Relaxed structures from a DFT study of the reaction C2H5* + H* → C2H6(g) (recombinative desorption) at two bonded surface atoms (In-C2H5 and As-H) on otherwise clean InAs(110)

They can include metastable forms and reference structures, such as a clean host or a free molecule. Learned potentials proposed many of the starting structures, and made any amorphous part.

A slab (As30C2H18In30), relaxed in r2SCAN+rVV10 with the first 24 atoms held:
80
Lattice="12.9031 0 0 0 12.1652 0 0 0 27.5" pbc="T T F"
H 0 1.01 6
H 4.301 1.01 6
H 8.602 1.01 6
H 0 7.093 6
H 4.301 7.093 6
H 8.602 7.093 6
H 2.151 3.679 6.18
H 6.452 3.679 6.18
H 10.753 3.679 6.18
H 2.151 9.761 6.18
H 6.452 9.761 6.18
H 10.753 9.761 6.18
In 0 0 7.429
In 4.301 0 7.429
In 8.602 0 7.429
As 2.151 4.562 7.429
As 6.452 4.562 7.429
As 10.753 4.562 7.429
In 0 6.083 7.429
In 4.301 6.083 7.429
In 8.602 6.083 7.429
As 2.151 10.645 7.429
As 6.452 10.645 7.429
As 10.753 10.645 7.429
In 2.15 2.94 9.517
In 6.449 2.951 9.536
In 10.754 2.95 9.537
In 2.162 9.034 9.54
In 6.446 9.028 9.532
In 10.745 9.034 9.534
As -0.001 1.42 9.611
As 4.302 1.421 9.61
As 8.601 1.432 9.601
As 0 7.521 9.598
As 4.302 7.499 9.616
As 8.6 7.506 9.61
As 6.455 4.435 11.722
As 10.75 4.434 11.731
As 2.154 4.455 11.677
In 8.599 5.974 11.734
In 12.894 5.97 11.7
As 2.155 10.503 11.742
As 6.462 10.512 11.721
As 10.737 10.522 11.719
In 0 12.033 11.72
In 4.309 12.038 11.721
In 8.595 12.068 11.719
In 4.319 5.973 11.75
In 2.163 2.908 13.816
As 0 7.553 13.825
As 4.324 1.423 13.871
As 12.895 1.422 13.867
As 8.56 1.458 13.856
In 10.735 2.942 13.944
As 4.318 7.438 13.916
As 8.588 7.498 13.894
In 6.415 9.027 13.937
In 10.727 9.049 13.939
In 6.417 3.042 13.988
In 2.219 9.019 13.971
In 12.718 5.616 15.522
In 0.007 11.595 15.546
In 8.602 11.637 15.532
In 8.571 5.518 15.603
In 4.31 11.607 15.566
As 2.218 4.609 15.854
In 4.567 6.058 16.177
As 6.457 4.221 16.329
As 10.723 4.207 16.301
As 2.157 10.324 16.288
As 6.469 10.329 16.26
As 10.744 10.335 16.262
H 1.983 3.63 16.984
H 4.714 8.23 17.788
C 4.267 7.252 17.983
H 3.19 7.402 18.083
H 5.949 6.453 19.114
C 4.87 6.595 19.217
H 4.436 5.61 19.41
H 4.708 7.201 20.114
